DFT results

a-InGaZnO4 (cooling rate 270 K/ps), Zn atom (bonded to 5 O; 2.66 Å from the defect) at interstitial H (charge +1; as a hydroxyl; nearest metals In at 2.5 Å, Zn at 2.5 Å, Zn at 2.7 Å, Zn at 2.7 Å and In at 2.7 Å) / LAK on r2SCAN geometries (remark: such values missed their lab check; a learned potential made the glass; the sign means little, as η is near 1) / ⁶⁷Zn quadrupolar coupling constant C_Q -8.9 MHz